Simulation summary

cubic AlIr in Pm-3m, no. 221, I_i migration, HI and H2 partial pressures of 1 bar each, dilute-solution approximation, compound formation neglected by r2SCAN+rVV10 + harmonic transition-state theory on rescaled r2SCAN geometries and vibrations (remark: not checked against measurements; the real crystal is probably full of vacancies, unlike this ideal one; the small cell strains the interstitial, raising its energy; the small cell strains the saddle, raising its energy) → log10 permeability in atoms/(m·s) at 100 °C -194.1, log10 permeability in atoms/(m·s) at 400 °C -100.1, log10 permeability in atoms/(m·s) at 800 °C -56.4
the gas-phase reaction Mo(cyclo[CH2CHCHCHCHCHCH])(CO)2 + Si(NH2)(OSiH3)3 → MoH(NHSi(OSiH3)3)(cyclo[CH2CHCHCHCHCHCH])(CO)2, second reactant: a molecular model of an amino group on oxide; surface modeled: silicon oxynitride by r2SCAN-D4//ωB97X-D3(BJ) (remark: not checked against measurements) → activation enthalpy ΔH‡ at 298 K for the singlet pathway from isolated reactants -9.5 kJ/mol
amorphous In-Ga-Zn oxide (In:Ga:Zn = 1:3:6), O atom (bonded to 1 In, 1 Ga and 1 Zn; 2.95 Å from the defect) at an O vacancy with one H 3.6 Å away (charge -1; as H on metal; the missing O was bonded to 4 Zn; the metals nearest to the vacant site are Zn at 1.6 Å, In at 1.6 Å, Zn at 1.9 Å, Zn at 3.3 Å and Zn at 3.5 Å) by HSE06 on r2SCAN geometries (remark: such values missed their lab check; a learned potential made the glass; metals trap two of the electrons, and in HSE06 such forms are almost never as stable as charge +1) → electric quadrupole coupling constant C_Q of the O-17 nucleus 5.63 MHz
gaseous BCl2(NEt2), name: dichloro(diethylamino)borane by CCSD(T)//ωB97X-D3(BJ) → vertical IE 9.44 eV
w-AlN, pair made of Al-site Zn and Al-site Li, charge -1, spin 1, about Cs symmetry, nucleus: Al with 4 N at 1.86 to 1.91 Å, 4.63 Å from the atom with the most spin, mean of 4 alike by r2SCAN on HSE06 geometries → ²⁷Al CQ 4.52 MHz, net spin within the atom's Voronoi cell -0.003 electrons
CH3CH(CH3)OH* dissociation to CH3CH(CH2)OH* + H* on CH2CHCH2/Mo(110) with 2.7 CH2CHCH2 species/nm², simulation cell of 1.12 nm² in the surface plane by harmonic transition-state theory on optB88-vdW//rev-vdW-DF2 (remark: the same calculation in rev-vdW-DF2 missed its lab check on clean surfaces' barriers; any barrier to entering the layer is left out; may be too fast, as any rise to the separated fragments isn't counted) → log10 of the probability of reaction per impinging gas molecule at 300 °C, provided the layer does not block it -5.8
Si(100)-(2×1), with one F on each dimer atom, etch step (*Ge)(*Si)(*SiF)SiF + F2(g) → (*Si)(*SiF)SiF2 + *GeF (F2 breaking the Si-Ge back bond; Ge in place of one of the site's Si neighbours), 1.18 nm² cell by r2SCAN+rVV10 → change in outward dipole moment per cell after the reaction step and removal of any gaseous product, relative to the surface before the step -0.14 e Å
a 6-layer stack of MoS2 in AbA BcB AbA BcB CaC AbA stacking, sites lettered from the bottom, anions in capitals by rev-vdW-DF2 (remark: not checked against measurements) → interlayer distance between the facing atomic planes of layers 1 and 2 from the bottom 3.016 Å, interlayer distance between the facing atomic planes of layers 2 and 3 from the bottom 3.016 Å, interlayer distance between the facing atomic planes of layers 3 and 4 from the bottom 3.016 Å, interlayer distance between the facing atomic planes of layers 4 and 5 from the bottom 3.015 Å, interlayer distance between the facing atomic planes of layers 5 and 6 from the bottom 3.016 Å
unsupported 6-cation-layer (100) slab cleaved from ferroelectric o-HfO2 (Pca21), bulk P along [001], NH3 surface density of 1 per 25 Å² on each of the two faces by HSE06 on r2SCAN+rVV10 geometries (remark: not checked against measurements; the bare film is only metastable) → adsorption energy per NH3 relative to the bare film (negative if favorable) -1.021 eV
hydroxyl-covered anatase TiO2(001) with a terminal OH density of 4.7 × 10¹⁴ cm⁻², surface O atom (bonded to Ti, and to Zr of the adsorbate; 0.3 Å above the adsorbate-free surface's top heavy atom) beside the adsorbed product of the step O-H* + Zr(NMe2)4 → O-Zr(NMe2)3* + HNMe2, areal coverage of 0.78 per square nanometer by r2SCAN+rVV10 (remark: the real surface's full reconstruction is left out; the product may have lower forms) → bond length d(O-Ti) 1.85 Å, surface–adsorbate O–Zr bond length 1.98 Å
Sb2Te3, Te recoil, tetradymite, 3 × Sb coordination, 140-atom box at 0 K, r2SCAN+rVV10 equilibrium lattice, recoil about 3° off [10-10] and 64° off a bond, impact parameter 1.8 Å to the Sb atom 4.9 Å downstream by r2SCAN molecular dynamics (remark: not checked against measurements; from the kinematics of one head-on collision with a free atom) → E_min of Xe ions to transfer Ed (any surviving defect) 7.93 eV, threshold electron energy for any lasting knock-on damage 345 keV
aqueous conversion of [Cu(NO3)3]²⁻ (distorted trigonal planar, singlet, ligand bound by 3 O) to [Cu(NO3)3(H2O)]²⁻ (tetrahedral, singlet, ligand bound by 3 O), balanced by liquid water; ligand, in any protonation state: nitrate by r2SCAN-D4/SMD//B3LYP-D4 with no outer waters (remark: not checked against measurements) → standard Gibbs free energy change at 25 °C 4.6 kJ/mol
gas-phase protolysis Nb((CH3)3CN)(N(CH3)2)3 + CH3CH(CH3)OH → Nb(CH3CH(CH3)O)((CH3)3CN)(N(CH3)2)2 + HN(CH3)2 by ωB97X-D3(BJ) → new Nb–O bond length in the first product 1.92 Å, Mayer's bond order for the new niobium-oxygen bond in the first-listed product 0.87, Hirshfeld charge of Nb in the first product 0.80 e, newly formed H–N bond distance in product 2 1.01 Å, second-product Mayer bond order for the newly created H–N bond 0.98
low-cristobalite SiO2(101) with surface fluorine at an areal density of 4.9 nm⁻², surface Si atom (bonded to 3 O, and to N of the adsorbate; 1.8 Å below the adsorbate-free surface's top heavy atom) beside reacted ZrCp(NMe2)3 (split into C9H17FN2Zr (with F from the slab, with no bond to the surface) and C2H6N (on Si)), areal coverage of 0.61 per square nanometer by HSE06 ΔSCF on r2SCAN+rVV10 geometries (remark: its lab check passed, but had no case like this; other products may be lower) → binding energy Eb of the silicon 2p3/2 level with respect to the vacuum level of the surface without adsorbates (calibrated to one measured line) 108.84 eV, EB(Si 2p3/2) − EB(substrate Si 2p3/2) -1.00 eV
Mg diffusion along the coincidence interface of Cu(111) with C-terminated 3C-SiC(-1-1-1), coincidence-site match of 13:9 surface cells, θ = 13.9°, SiC strain -1.4%, -1.4% by RPBE (remark: the same calculation in r2SCAN missed its lab check; an idealized interface) → energy of the segregated solute minus that at its most stable site in bulk Cu -0.90 eV
W2N in I41/amd, free-standing 0.78 nm diameter [110] nanowire, 24 atoms per repeat, as W16N8 by PBEsol on rescaled r2SCAN geometries (remark: partly reconstructed from the ideal cut; functionals differ widely on its moments; its moments gain little, and may vanish with more k-points) → density of states at the Fermi level 0.498 states/(eV atom)